Simulation summary

| Formula | Case | Method | Remark | Result |
|---|---|---|---|---|
| underdense amorphous InGaZnO₄ of density 4.75 g/cm³ | O atom (bonded to 2 In and 2 Zn at 1.90 to 2.25 Å), quenched structure 8, no defects | r2SCAN | such values missed their lab check; a learned potential made the glass | quadrupole coupling C_Q of ¹⁷O -1.81 MHz; field-gradient asymmetry η 0.72 |
| amorphous indium-gallium oxide (3:1 In:Ga) | O atom (bonded to 4 In at 2.13 to 2.40 Å), quenched structure 3, no defects | LAK on r2SCAN geometries | such values missed their lab check; a learned potential made the glass | quadrupole coupling C_Q of ¹⁷O -1.75 MHz |
| non-crystalline Ga₂O₃ | O atom (bonded to 3 Ga at 1.84 to 1.90 Å) (the lower in coupling of 2 such), quenched structure 1, no defects | LAK on r2SCAN geometries | such values missed their lab check; a learned potential made the glass | quadrupole coupling C_Q of ¹⁷O 3.40 MHz |
| amorphous indium-zinc oxide (2:1 In:Zn) | O atom (bonded to 3 In and 1 Zn at 2.07 to 2.24 Å), quenched structure 1, no defects | LAK on r2SCAN geometries | such values missed their lab check; a learned potential made the glass | quadrupole coupling C_Q of ¹⁷O -1.24 MHz |